DFT results

- TiSiC2 (P3m1): r2SCAN meta-GGA hole mass (harmonic mean over directions) 0.385 m_e
- AlSc₃N₄ (C2/m): DFT-LDA (remark: doubtful: the gap is so narrow that the bands may be inverted) hole mass (harmonic mean over directions) 0.397 m_e
- Zn₅Mg₃S₈ (Pm): DFT-LDA hole mass (harmonic mean over directions) 0.473 m_e
- AgMo (Cmmm), -1.6% biaxial strain in the (001) plane: PET-OMat-S (machine-learned potential) volume 16 Å³ per atom
- NbTaNa₂O₆ (R3̄): MACE-MPA-0+D3(BJ) (machine-learned potential) volume 12 Å³ per atom
- TiKSSe (Pmm2): PET-OMat-S (machine-learned potential) volume 31 Å³ per atom
- Al₃As₂Sb (P3m1), +1% biaxial strain in the (10-10) plane: PET-OMat-S (machine-learned potential) lowest optical phonon at the zone centre (negative if imaginary) 52.14 cm⁻¹
- BN (P-6m2), -1.5% uniaxial strain along [11-20]: rev-vdW-DF2 energy relative to the unstrained cell 5.467 meV/atom, uniaxial stress, positive in tension -13.11 GPa
- antiperovskite PtCr₃N, +1.2% biaxial strain in the (111) plane: GGA-PBE density of states within about 0.2 eV of the Fermi level 1.315 states/eV per atom, spin polarisation near the Fermi level 5.30 %, largest spin moment on one atom 0.494 μB, energy relative to the unstrained cell 4.398 meV/atom, mean in-plane stress, positive in tension 5.514 GPa
- Ga₄ZnMgO₈ (F4̄3m), +2.4% biaxial strain in the (110) plane: DFT-LDA electron effective mass 0.23 electron masses
- Al₂Nb (I4/mmm): r2SCAN meta-GGA volume 16 Å³ per atom
- TiSi₃O₈ (C2): HSE06 hybrid DFT theoretical band gap 6.2 eV
- NiPdPt₂Si₄ (Pm), -2.4% biaxial strain in the (100) plane: GGA-PBEsol density of states within about 0.2 eV of the Fermi level 0.283 states/eV per atom
- GaSb (P4/mmm): SCAN density of states within about 0.2 eV of the Fermi level 0.427 states/eV per atom, mean Fermi velocity 11.74 10⁵ m/s
- Ga5AlP6 (P3m1), +6.75% shear strain between [0001] and [1-100]: GGA-PBEsol mean distance to the nearest neighbour 2.346 Å, shortest distance from Al to its first shell of neighbours 2.348 Å, longest distance from Al to its first shell of neighbours 2.382 Å
- GaMo (P2₁3): TPSS density of states within about 0.2 eV of the Fermi level 0.713 states/eV per atom